Formula; Space group; Method; Calculated minimum direct band gap [eV]
C7H4I2O; P21; LDA; 2.068